harmonic transition-state theory on RPBE//rev-vdW-DF2 gives the reaction Ni(CH2CHCH2)(Cp)* → Ni(CH2CHCH2)* + (Cp)* on Ni-terminated δ-Ni2Si(100) (axes b < a < c) precovered with 3.8 Cl per nm² (1.05 nm² cell) (remark: the layer rearranges into a higher form than its reference, and a lower one may exist; close to its periodic image, so may depend on the cell's size; DFT didn't follow the whole path; may be too fast, as any rise to the separated fragments isn't counted) a log10(reaction probability per collision from the gas) at 300 °C, site blocking by the layer ignored of -11.6.
r²SCAN gives polar orthorhombic (Pca21) HfO2 with Be on 3.12% of the cation sites and compensating vacancies on 1.56% of the O sites ((111) film at 0% biaxial strain, one quasi-random Hf31BeO63 cell, uniform polarization reversal with the polar and spacer layers swapping roles) (remark: the same calculation in r2SCAN+rVV10 missed its lab check; another path to the same state is lower; real films switch at far lower fields) an intrinsic coercive field from the maximum slope of the switching path, forward of 14.0 MV/cm and an intrinsic coercive field from max. dE/dP along the path, backward switching of 14.1 MV/cm.
r2SCAN+rVV10 gives a Cl atom (in a molecule with no bond to the surface; bonded to Cl; accepting an H bond from N) of intact adsorbed Cl2 on NH2- and NH-covered beta-phase Si3N4(0001) (6.0 and 6.0 per nm², respectively) (surface coverage 0.67 nm⁻²) a bond length d(Cl-Cl) of 2.20 Å, a length of the hydrogen bond accepted from nitrogen, measured between H and the acceptor of 2.42 Å and a vertical position with respect to the top non-H surface atom prior to adsorption of 1.2 Å.
HSE06 on r2SCAN+rVV10 geometries gives monoclinic (P21/c) Hf0.5Zr0.5O2 with Sc on 12.5% of the cation sites and compensating vacancies on 3.12% of the O sites (clamped to the polar phase's (111) plane at +2% biaxial strain, in its own lowest orientation, one quasi-random Hf14Zr14Sc4O62 cell) (remark: not checked against measurements; the polar phase is strongly distorted) a highest occupied state relative to that of the polar Pca2_1 film (anion alignment) of -0.18 eV and a CBO with respect to the polar Pca21 film, aligned at the anions of -0.29 eV.